Si–Si bond rupture in aqueous medium with NH2O⁻ as the etching species (silicon represented by the cluster SiH(SiH3)2–SiH3), 3 additional explicit water molecules, 1 M etchant, associative mechanism | PBE0-D3(BJ)/SMD//B3LYP-D4 (remark: this method missed its lab check) | Δ‡G at 25 °C (greatest increase from the reactants or any preceding local minimum): 82.2 kJ mol⁻¹ | base-10 logarithm of the per-bond Eyring rate in s⁻¹ at 25 °C and an etchant concentration of 1 mol L⁻¹: -1.6
fluorinated m-ZrO2(-111), F areal density 18.0 × 10¹⁴ cm⁻², reaction Zr* + 4 F* + Sn(acac)2(g) → Zr vacancy + ZrF3(acac)(g) + SnF(acac)(g) at a top Zr atom (originally bonded to already come out onto the surface, 6.4 Å from its site, and has 6 F), rebuilt surface structure, A_cell = 1.33 nm² | HSE06-D3(BJ)//r²SCAN+rVV10 (remark: r2SCAN+rVV10 missed its lab check on which materials etch; the surface has many rebuilt forms, and lower ones may exist; the surface is metastable, as it has a lower form) | overall energy of reaction per atom etched: 2.00 eV
CH2CH(C)C(CCH)CHC(a) → CH2CHC(CCH)CHC(a) + C(a) on the ruthenium (10-15) surface | RPBE//rev-vdW-DF2 (remark: not checked against measurements) | reaction energy at infinite separation of the adsorbed species: -1.13 eV
gaseous GeEt2Cl2⁻, doublet, anion of: dichlorodiethylgermane | ωB97X-D3(BJ) | ZPE correction: 3.617 eV
Mo-terminated A15 Mo3Si(100) with a flat, clean surface, (1×1) surface cell | r²SCAN | top-layer relaxation (negative inward): -12.3 %
p(2×2) asymmetric-dimer reconstruction of clean Si(100), O atom (bonded to C; one of 2 alike) of intact adsorbed CoCp(CO)2, coverage 0.85 × 10¹⁴ cm⁻² | r²SCAN ΔSCF on r²SCAN+rVV10 geometries (remark: its lab check passed, but had no case like this; partly dissociated, with a bond stretched by over 18%; less sure, as electrons probably drifted into a level that the hole pulls down) | O 1s core-electron binding energy (CEBE) from the adsorbate-free substrate's vacuum level on a scale anchored to one measured line: 538.49 eV
low-density a-InGaZnO4 (ρ = 5.24 g/cm³), In atom (with a share of the trapped electrons; neighbours O at 2.10, 2.12 and 2.19 Å; nearest metal Zn at 2.53 Å; 1.8 Å from the defect) at an O vacancy (charge 0; the missing O was bonded to 2 In and 1 Zn; nearest metals In at 1.8 Å, Zn at 2.1 Å, In at 2.5 Å, Ga at 3.1 Å and Ga at 3.6 Å) | r²SCAN (remark: such values missed their lab check, which had only other elements; a learned potential made the glass) | C_Q (e²qQ/h) of ¹¹⁵In: 338 MHz | EFG tensor asymmetry: 0.86
BaOs2P2 (I4/mmm), r2SCAN structure | HSE06 + Boltzmann transport with a constant relaxation time (remark: the same calculation in r2SCAN missed its lab check on Hall coefficients for a constant mean free path; so anisotropic that a polycrystal's value can lie far from the mean) | weak-field ordinary Hall coefficient at 295 K with the magnetic field along the a axis: 3.61 ×10⁻¹⁰ m³/C | ordinary part of the weak-field Hall coefficient at 295 K for H//c (R_H < 0 if electron-like): -9.31 ×10⁻¹⁰ m³/C | orientationally averaged weak-field ordinary Hall coefficient at 295 K: -0.695 ×10⁻¹⁰ m³/C
Cu(CH3C(O)CHC(CH2)O) adsorbed on Cu(111) | rev-vdW-DF2 | q_Bader(ads): -0.48 e | adsorption-induced work function change at a coverage of one adsorbate per 0.9 nm²: -0.46 eV | largest harmonic frequency of the adsorbed species: 3083 cm⁻¹
aqueous [MgCl(H2O)5]⁺, octahedral, singlet | ωB97M-V/SMD//B3LYP-D4 with no outer waters | IAO net charge q(Mg): 1.63 e | intrinsic atomic orbital (IAO) partial charge of the Cl ligand: -0.87 e | mean q_IAO per H₂O ligand: 0.05 e | highest IAO charge on any H atom: 0.433 e
an isolated pair of neutral Sc and Pd atoms, lowest electronic state found, positive if the Pd end is positive | scalar-relativistic r²SCAN | electric dipole moment μ(r = 2 Å): -1.86 D
η-Nb3Ni2Si, after r2SCAN structural relaxation | PBEsol + Boltzmann transport with a constant mean free path (remark: the same calculation in r2SCAN missed its lab check; may not be converged) | ordinary low-field Hall coefficient R_H at 295 K (negative for electrons): -6.17 ×10⁻¹⁰ m³/C
amorphous In-Zn oxide (In:Zn = 1:2), metal atom (of those within 4 Å) whose 1s level changes most at an O vacancy (charge +2) | LAK ΔSCF on r²SCAN geometries (remark: not checked against measurements; a learned potential made the glass; without the cell's charged background, about 0.2 eV higher per unit of positive charge; some sites aren't minima in HSE06; some sites include a lasting rearrangement of the glass) | mean In 3d core-level binding-energy shift over 4 In sites (relative to the In mean in the defect-free film): 0.38 eV | minimum In 3d core-level binding-energy shift over 4 In sites (relative to the In mean in the defect-free film): 0.23 eV | In 3d core-level binding energy shift relative to the In average in the defect-free film (maximum over 4 sites where the atom is In): 0.54 eV
free-standing (100) slab of tetragonal (P42/nmc) HfO2 with 8 cation layers, indexed with a = 3.6 Å, b = 3.6 Å, c = 5.2 Å, coverage of 2 H2O per 37 Å² on each surface | r²SCAN+rVV10 (remark: not checked against measurements; sensitive to the arrangement of H; the k-mesh can miss a band edge) | electron affinity measured from the bulk E_C to the mean of the two surface vacuum levels: 0.30 eV
the gas-phase reaction LaCp2(hmds) → LaCp2 + hmds, hmds: bis(trimethylsilyl)amido | PBE0-D3(BJ) | length of the La-N bond to the dissociating ligand before dissociation: 2.336 Å | overall Wiberg-Mayer bond order between the leaving ligand and the rest of the complex: 0.76 | relaxed force constant of the dissociating bond: 138 N/m | QTAIM charge of the leaving ligand in the reactant: -0.70 e | unrelaxed electronic dissociation energy: 486 kJ mol⁻¹
SiO2/Si(001) (model 3), Si atom (bonded to 3 O at 1.63 to 1.65 Å and 1 Si at 2.40 Å; 1.5 Å from the defect's centre; 1.3 Å into the amorphous SiO2 from the interface) at an O vacancy (charge 0; 2.7 Å into the amorphous SiO2 from the interface) in a stack | PBEsol ΔSCF on HSE06 geometries (remark: atoms' shifts narrowly missed their lab check; one small model of the interface; the frozen core made Si's shifts 12% too large in test molecules; includes this model's interface dipole) | Si 2p binding energy shift with respect to the average in the interior of defect-free silicon: 2.85 eV | initial-state component of the Si 2p binding-energy shift, referenced to the average peak position inside the pristine silicon: 1.41 eV | screening contribution to the Si 2p binding-energy shift with respect to the average inside the silicon without the defect: 1.44 eV
acid–base equilibrium [Ru(C2H7NO)(H2O)4]³⁺ ⇌ H⁺ + [Ru(C2H6NO)(H2O)4]²⁺ in aqueous medium, ligand, in any protonation state: ethanolamine | LC-ωPBE-D3(BJ)/SMD//B3LYP-D4 with no outer waters and a literature proton hydration energy (remark: the same calculation in ωB97M-V/SMD missed its lab check; the method's mean absolute error on like measurements is 4.1 log units) | pKa value at 25 °C: -3.7
OH-terminated MgO(111) with a bridging OH density of 13.1 nm⁻², Cl atom (in Cl3Hf; bonded to Hf; accepting an H bond from O; one of 3 alike) of the adsorbed product of the step O-H* + HfCl4 → O-HfCl3* + HCl, coverage 1.09 × 10¹⁴ cm⁻² | HSE06 ΔSCF on r²SCAN+rVV10 geometries (remark: its lab check passed, but had no case like this; the product may have lower forms) | Cl 2p3/2 core-electron binding energy (CEBE) from the adsorbate-free substrate's vacuum level on a scale anchored to one measured line: 201.29 eV
amorphous SiO2 with 4.1 OH per nm², carrying the product of O-H* + RuCp2 → O-Ru(C5H5)* + CpH, reaction Ru(C5H5)* + H2 → RuH* + CpH, in-plane cell area 1.45 nm² | r²SCAN+rVV10 (remark: a structure isn't fully relaxed; one patch of a glass that a learned potential made; the precursor's own reaction is doubtful; the slab has a lower form) | d_TS(H–C) of the bond formed in the reaction: 1.10 Å | d_TS(Ru–H) of the bond formed in the reaction: 1.58 Å | H-H distance at the transition state, for a bond that the reaction breaks: 3.10 Å | Ru-C interatomic distance at the TS geometry (min. of 5 bonds broken in the reaction): 2.12 Å | longest ruthenium–carbon distance in the transition state among the 5 such bonds broken in the reaction: 2.52 Å | lower bound on ν_imag of the transition state: 257 cm⁻¹
cubic Y2O3 (Ia-3), interstitial C, in the lowest form on its migration path | HSE (remark: a rival form or path lies close; not checked against measurements) | Ω_rel for q = +4 with E_F at the valence-band maximum: 18.1 Å^3 | relaxation volume (charge state +4, electron reservoir at the CBM): 36.7 Å^3
the gas-phase protolysis TaCl5 + HN(CH3)2 → Ta(N(CH3)2)Cl4 + HCl | CCSD(T)//ωB97X-D3(BJ) (remark: the same calculation in ωB97M-V missed its lab check on activation energies; its basis overbinds saddles with such heavy atoms, so the barrier is probably too low) | enthalpy of activation at 298 K (singlet pathway, from separated reactants): 23.8 kJ mol⁻¹
unsupported (100) thin film of brookite-phase TiO2 with 6 cation layers, 1 O replaced with 1 NH per face per 28 Å² surface unit cell, indices based on a 9.2 × 5.4 × 5.1 Å unit cell | one-shot HSE06 on r²SCAN+rVV10 orbitals and geometries (remark: not checked against measurements; these methods wrongly put other TiO2 phases below rutile) | energy relative to the bulk rutile (P42/mnm) phase and free NH3 and H2O at 0 K: 426.0 meV per cation | E_rel of the parent bulk (ref. bulk rutile, P42/mnm): -42.7 meV per cation
Pca2_1 ZrO2:(Al,Ga) with 6.25% Al and 6.25% Ga on the cation sublattice and 3.12% charge-compensating V_O on the O sublattice, zero stress, single Zr28Al2Ga2O62 SQS, homogeneous polarization switching via Pbcm, O ions crossing the cation planes | r²SCAN+rVV10 (remark: the polar phase is strongly distorted; includes an atom's hop to another site) | mean displacement of the anion sublattice relative to the cation sublattice: 0.848 Å | Z* of an anion averaged over its travel: -2.00 e
transition state in the aqueous oxidation of the Si-H bond of Si(SiH3)3-H (a cluster model of silicon) by H2O2 with H3O⁺, 3 further explicit waters, etchant at 1 mol/L, its parts already together, one-step oxidation; at this point: Si-O forms, H-O forms, Si-H breaks, O-O breaks and 2 H transfers | ωB97M-V/SMD//B3LYP-D4 (remark: probably too high, as this functional overestimates saddles with a long O-O bond) | bond order (Wiberg) of the Si–H linkage to the departing fragment: 0.67 | IAO partial charge of the central Si: 0.05 e | net atomic charge of the leaving H from IAO population analysis: -0.01 e | WBI of the forming Si–O bond: 0.12
the gas-phase reaction BiMe2(SMe) → BiMe2 + SMe | CCSD(T)//PBE0-D3(BJ) (remark: not checked against measurements) | enthalpy of bond dissociation at 298 K: 222.8 kJ mol⁻¹
Al vacancy diffusion along the Σ3(112)[1-10] symmetric tilt grain boundary in CsCl-type RuAl | GGA-PBEsol (remark: not checked against measurements; not relaxed in its magnetic state) | [11-1] migration barrier: 3.42 eV | minimum migration barrier over directions, relative to the bulk value: 0.37 eV | migration barrier in the easiest direction minus the bulk's, plus the segregation energy: -0.84 eV
the gas-phase protolysis Pt(CH2CHCH2)2 + N2H4 → Pt(CH2CHCH2)(NH2NH) + CH3CHCH2 | ωB97X-D3(BJ) | entropy change of the reaction at 298 K and 1 bar: 21.5 J/(mol K) | zero-point vibrational energy contribution to the heat of reaction: -0.8 kJ mol⁻¹
aqueous half-reaction [Co(C4H4O6)(H2O)4]⁺ + e⁻ ⇌ [Co(C4H4O6)(H2O)3] + H2O, ligand, in any protonation state: L-tartrate | ωB97M-V/C-PCM//B3LYP-D4 with no outer waters and a literature proton hydration energy (remark: the same calculation in ωB97M-V/SMD missed its lab check) | standard redox potential (vs. SHE): 1.98 V
iridium oxide (IrO2) (P4_2/mnm), V_Ir–H complex, H coordinated by 1 O, vacancy formation energy included, H referenced to H2 gas and removed Ir to elemental Ir | PBEsol on rescaled r²SCAN geometries (remark: not checked against measurements) | energy of solution ΔE_sol (ZPE not included): 1.30 eV | E_sol incl. r2SCAN ZPE: 1.46 eV
gas-phase dissociation GaH3(thf)⁻ (in loosely held pieces) → GaH3⁻ + THF, thf: tetrahydrofuran | ωB97M-V//ωB97X-D3(BJ) (remark: not checked against measurements; the ion is at best metastable; a dipole-bound anion wouldn't show in this basis) | dissociation energy at 0 K: 0.30 eV
dissociation of adsorbed CH2CH(CH2)O into adsorbed CH2CH(CH)O and H on Mo(111) | r²SCAN+rVV10//rev-vdW-DF2 (remark: the same calculation in rev-vdW-DF2 missed its lab check) | E_TS − E_IS, with the adsorbed reactant as initial state: 0.68 eV
the reaction cyclo[CCCHCHCH]* → CHCHCHCC* on Al-terminated Al3Ta(110) | harmonic transition-state theory on optB88-vdW//rev-vdW-DF2 (remark: the same calculation in rev-vdW-DF2 missed its lab check on barriers) | lg(k_fwd/s⁻¹) at 200 °C: -1.1 | lg(k_fwd/s⁻¹) at 300 °C: 1.4 | lg(k_fwd/s⁻¹) at 400 °C: 3.2 | log₁₀ of the backward rate constant k_b (s⁻¹) at 300 °C: 1.6